Calculated properties

formula, system, functional, remark, result
"mono-H-terminated Si(111), one H per top-layer Si", "etch step (*Si)GeBr3 + Br(g) → *Si• + GeBr4(g) (Br• breaking the last Ge-Si back bond, from the Ge side), simulation cell with a 1.15 nm² cross-section parallel to the surface", rev-vdW-DF2//r²SCAN+rVV10, r2SCAN+rVV10 missed its lab check on barriers; a barrierless path may exist; semilocal DFT tends to lower or remove radicals' barriers, activation barrier (from the adsorbed state) 0.36 eV; reverse barrier (from the adsorbed products) 0.71 eV
monoclinic-phase HfO2 (P21/c) with 1.56% of anion sites occupied by N and 1.56% by F, "Hf32O62NF periodic cell, no epitaxial constraint, relaxed lattice", HSE06 on r²SCAN+rVV10 geometries, not checked against measurements, calculated band gap (counting any defect levels) 5.35 eV